tetragonal Y3PdCu2 (P4/mmm), neutral point defect V_{Cu}, 24-atom supercell | DFT (PBEsol) | near-Fermi-level density of states (DOS, window half-width ≈ 0.4 eV) 0.803 states/eV per atom
tetragonal Mg2La3Ag (P4/mmm) | v2-sregTM | near-Fermi-level density of states (DOS, window half-width ≈ 0.4 eV) 1.070 states/eV per atom
VO2 (I4/m), (100) surface, 10.0 Å film | DFT-LDA (remark: doubtful: it includes the strain energy of another functional's geometry) | E_surf 0.73 J m⁻²
Ba2Ir3O8 (C2/m), (110) surface, 11.1 Å film | DFT (PBEsol) | workfunction 3.53 eV
hexagonal tantalum heminitride (P-31m), point defect Se_{N} (site 2 of 2), sublattice concentration 1/9 | DFT (PBEsol) | ΔE_sub 5.51 eV
hexagonal ordered ScSe0.5S0.5 (11-20) surface (P63/mmc), 9.2 Å thick film | DFT-LDA (remark: doubtful: it includes the strain energy of another functional's geometry) | E_surf 1.29 J m⁻²
hexagonal Sc6PtTe2 (P-62m) | DFT (PBEsol) | volume per atom 21.5 Å³ per atom
La2WO6 (Pmn21), (010) surface, 8.8 Å film | hybrid DFT (HSE06) | calculated direct gap Eg,dir 4.638 eV